DFT results

## Ag2Bi2SeS3 [Imm2, No. 44]
hybrid DFT (HSE06) results
theoretical band gap: 0.5 eV